Calculated properties

| formula | space group | theory | heat of formation [eV per atom] |
|---|---|---|---|
| Ca2AlIn3O8 | Pm, #6 | r²SCAN | -2.4 |